Ba-Mg compound BaMg₄ in I4/mmm, No. 139
functional: r²SCAN
quadrupole coupling size (Mg): 2.77 MHz
highest NQR line (Mg): 0.789 MHz

zirconium bismuth antimonide Zr₃Bi₂Sb in Cmcm, No. 63
functional: r2SCAN+rVV10
quadrupole coupling size (Sb): 22.1 MHz
highest NQR line (Sb): 6.43 MHz

potassium scandium hafnium sulfide K₂Sc₂HfS₆ in C2/m, No. 12
functional: r²SCAN
quadrupole coupling size (Sc): 1.52 MHz
highest NQR line (Sc): 0.318 MHz
field gradient Vzz (Hf): -1.92 ×10²¹ V/m²
field gradient's asymmetry (Hf): 0.83
quadrupole coupling size (Hf): 156 MHz
highest NQR line (Hf): 31.0 MHz

Sc-Zn-In compound Sc₃ZnIn in Cmcm, No. 63
functional: r²SCAN
quadrupole coupling size (In): 20.6 MHz
highest NQR line (In): 3.42 MHz

MnB in I41/amd
functional: r²SCAN
quadrupole coupling size (B): 0.079 MHz
highest NQR line (B): 0.044 MHz

strontium calcium ruthenium oxide Sr₂CaRuO₆ in P2₁/c, No. 14
functional: r²SCAN
quadrupole coupling size (Ca): 0.605 MHz
highest NQR line (Ca): 0.129 MHz
field gradient Vzz (Ru): -5.96 ×10²¹ V/m²
field gradient's asymmetry (Ru): 0.07
quadrupole coupling size (Ru): 66.3 MHz
highest NQR line (Ru): 19.9 MHz

yttrium indium germanide Y₅InGe₂ in I4/mcm, No. 140
functional: r²SCAN
quadrupole coupling size (Ge): 18.2 MHz
highest NQR line (Ge): 2.89 MHz

cesium nickel bromide Cs₂NiBr₅ in I4mm, No. 107
functional: r2SCAN+U+rVV10
quadrupole coupling size (Ni): 12.4 MHz
highest NQR line (Ni): 6.18 MHz

Y-Ag-Al compound YAgAl in C2/m, No. 12
functional: r²SCAN
quadrupole coupling size (Al): 6.61 MHz
highest NQR line (Al): 1.98 MHz

CaAlAtO₆ in P-31c, No. 163
functional: r²SCAN
quadrupole coupling size (O): 8.53 MHz
highest NQR line (O): 2.51 MHz

C8H6FNO in P21
functional: r2SCAN+rVV10
quadrupole coupling size (N): 3.02 MHz
highest NQR line (N): 2.51 MHz
field gradient Vzz (F): 27.5 ×10²¹ V/m²
field gradient's asymmetry (F): 0.13

LaClF₂ in Cmcm, No. 63
functional: r²SCAN
quadrupole coupling size (Cl): 10.6 MHz
highest NQR line (Cl): 5.92 MHz
field gradient Vzz (F): -2.83 ×10²¹ V/m²
field gradient's asymmetry (F): 0.26

calcium rhodium zinc phosphide Ca₂Rh₅ZnP₂ in P4/mbm, No. 127
functional: r²SCAN
quadrupole coupling size (Zn): 5.06 MHz
highest NQR line (Zn): 1.52 MHz
field gradient Vzz (P): -0.84 ×10²¹ V/m²
field gradient's asymmetry (P): 0.13

TiMoSn in I4/mmm
functional: r²SCAN
quadrupole coupling size (Mo): 2.71 MHz
highest NQR line (Mo): 0.814 MHz
field gradient Vzz (Sn): -2.26 ×10²¹ V/m²
field gradient's asymmetry (Sn): 0.00

Ta-Rh-Ga compound TaRhGa in P-62m, No. 189
functional: r²SCAN
quadrupole coupling size (Ga): 25.1 MHz
highest NQR line (Ga): 12.7 MHz

Ti-Nb-In compound TiNb₁₄In in P4/mmm, No. 123
functional: r²SCAN
quadrupole coupling size (In): 18.1 MHz
highest NQR line (In): 3.01 MHz

manganese niobium oxide MnNb₂O₆ in C2/m, No. 12
functional: r2SCAN+U
quadrupole coupling size (Nb): 47.5 MHz
highest NQR line (Nb): 7.59 MHz

AlGeF₅ in Immm, No. 71
functional: r²SCAN
quadrupole coupling size (Ge): 22.1 MHz
highest NQR line (Ge): 3.54 MHz

potassium sodium tungsten bromide KNaWBr₆ in P-31c, No. 163
functional: r2SCAN+U+rVV10
quadrupole coupling size (Na): 0.628 MHz
highest NQR line (Na): 0.314 MHz
field gradient Vzz (W): 29.3 ×10²¹ V/m²
field gradient's asymmetry (W): 0.00
field gradient Vzz (Br): 28.7 ×10²¹ V/m²
field gradient's asymmetry (Br): 0.23

strontium cobalt tantalum oxide Sr₃CoTaO₇ in Aea2, No. 41
functional: r2SCAN+U
quadrupole coupling size (Ta): 1222 MHz
highest NQR line (Ta): 262 MHz

K₂VBr₄Cl₂ in C2/m, No. 12
functional: r2SCAN+U+rVV10
quadrupole coupling size (V): 6.57 MHz
highest NQR line (V): 1.41 MHz
field gradient Vzz (Br): 23.9 ×10²¹ V/m²
field gradient's asymmetry (Br): 0.12
quadrupole coupling size (Br): 179 MHz
highest NQR line (Br): 89.5 MHz

LaIr3Al2 in P6/mmm
functional: r²SCAN
quadrupole coupling size (Al): 10.1 MHz
highest NQR line (Al): 3.02 MHz

hafnium vanadium platinum nitride Hf₂VPtN in P4/mmm, No. 123
functional: r²SCAN
quadrupole coupling size (V): 12.2 MHz
highest NQR line (V): 2.61 MHz
field gradient Vzz (N): -0.68 ×10²¹ V/m²
field gradient's asymmetry (N): 0.00
quadrupole coupling size (N): 0.337 MHz
highest NQR line (N): 0.253 MHz

Ta-Nb-In compound TaNb₂In in Cmmm, No. 65
functional: r²SCAN
quadrupole coupling size (Nb): 38.1 MHz
highest NQR line (Nb): 6.08 MHz
field gradient Vzz (In): -12.0 ×10²¹ V/m²
field gradient's asymmetry (In): 0.05
quadrupole coupling size (In): 224 MHz
highest NQR line (In): 37.3 MHz

C₁₇H₁₆ClCuN₃O₂ in P2₁, No. 4
functional: r2SCAN+rVV10
quadrupole coupling size (Cl): 24.2 MHz
highest NQR line (Cl): 12.1 MHz

Sc-Mn-Ru compound ScMnRu in Imma, No. 74
functional: r²SCAN
quadrupole coupling size (Mn): 42.8 MHz
highest NQR line (Mn): 12.2 MHz
field gradient Vzz (Ru): -4.05 ×10²¹ V/m²
field gradient's asymmetry (Ru): 0.43
quadrupole coupling size (Ru): 45.0 MHz
highest NQR line (Ru): 13.1 MHz

nickel gallium germanide Ni₃GaGe₃ in R-3, No. 148
functional: r²SCAN
quadrupole coupling size (Ga): 53.8 MHz
highest NQR line (Ga): 26.9 MHz
field gradient Vzz (Ge): -13.4 ×10²¹ V/m²
field gradient's asymmetry (Ge): 0.69
quadrupole coupling size (Ge): 63.6 MHz
highest NQR line (Ge): 10.2 MHz

RbIF2 in R-3m
functional: r²SCAN
quadrupole coupling size (I): 3464 MHz
highest NQR line (I): 1039 MHz
field gradient Vzz (F): 15.9 ×10²¹ V/m²
field gradient's asymmetry (F): 0.00

Li₂CaGeCl₆ in C2/c, No. 15
functional: r2SCAN+rVV10
quadrupole coupling size (Ca): 0.657 MHz
highest NQR line (Ca): 0.141 MHz
field gradient Vzz (Ge): -3.54 ×10²¹ V/m²
field gradient's asymmetry (Ge): 0.80
quadrupole coupling size (Ge): 16.8 MHz
highest NQR line (Ge): 2.64 MHz

K2ZnCr2O8·2H2O in C2/c
functional: r²SCAN
quadrupole coupling size (Zn): 2.78 MHz
highest NQR line (Zn): 0.788 MHz
field gradient Vzz (Cr): 0.75 ×10²¹ V/m²
field gradient's asymmetry (Cr): 0.84
quadrupole coupling size (Cr): 2.71 MHz
highest NQR line (Cr): 1.51 MHz

lanthanum platinum indium silicide La₂Pt₃InSi₄ in P-4m2, No. 115
functional: r²SCAN
quadrupole coupling size (In): 205 MHz
highest NQR line (In): 34.2 MHz

barium copper vanadium sulfide BaCuVS₃ in Cmcm, No. 63
functional: r²SCAN
quadrupole coupling size (Cu): 9.51 MHz
highest NQR line (Cu): 4.77 MHz
field gradient Vzz (V): -5.40 ×10²¹ V/m²
field gradient's asymmetry (V): 0.20
quadrupole coupling size (V): 6.79 MHz
highest NQR line (V): 1.45 MHz